Ca4P2O (I4/mmm), on the lattice of Ca4As2O by DFT (r2SCAN) → incompressibility 55 GPa
sodium cadmium tin oxide Na₂CdSnO₄ (P6̄m2, No. 187) by MACE-MPA-0 (machine-learned potential) → incompressibility 64 GPa
BeZn3S4 (P3m1) by PET-MAD-S 1.6+D3(BJ) (machine-learned potential) → incompressibility 82 GPa
Li2VCoS4 (C2/m) by SevenNet-0 (machine-learned potential) → incompressibility 54 GPa
chromium molybdenum oxide CrMoO₆ (P4/mmm, No. 123) by CHGNet 0.3.0 (machine-learned potential) → incompressibility 151 GPa
BiInGa2O6 (P-3m1) by MACE-MPA-0 (machine-learned potential) → incompressibility 154 GPa
Li₃PO₄ (I4/mmm, No. 139) by SevenNet-0 (machine-learned potential) → incompressibility 95 GPa
GaB5N6 (P-62m) by PET-OMAD-S+D3(BJ) (machine-learned potential) → incompressibility 128 GPa
tin silicide SnSi₂ (P3m1, No. 156) by DFT (r2SCAN) → incompressibility 72 GPa
Mg3Hg3As2P (P-6) by PET-OMat-S (machine-learned potential) → incompressibility 51 GPa
HfSSe (Cm) by rVV10 → incompressibility 37 GPa
Lu-Mn-Co compound LuMnCo (Imma, No. 74) by SevenNet-0 (machine-learned potential) (remark: not the ground state) → incompressibility 84 GPa
zirconium tantalum niobium nitride Zr₃Ta₂Nb₂N₇ (R3m, No. 160) by PET-OMAD-S (machine-learned potential) → incompressibility 267 GPa
titanium bismuth oxide TiBiO₃ (Pm3̄m, No. 221) by DFT-PBE → incompressibility 176 GPa
Ta-Ru-Co compound TaRuCo₂ (P4/mmm, No. 123) by MACE-MPA-0 (machine-learned potential) → incompressibility 251 GPa
cobalt nickel germanide Co₂NiGe₆ (P3̄m1, No. 164) by SevenNet-0 (machine-learned potential) → incompressibility 112 GPa